Computed values

TiCu3AgAl (Amm2) / PBEsol / volume 13.6 Å³ per atom
LaPdAgSn₂ (No. 129), neutral tin vacancy (V_Sn) (4-fold site), 30-atom supercell / PBEsol / density of states within about 0.4 eV of the Fermi level 0.479 states/eV per atom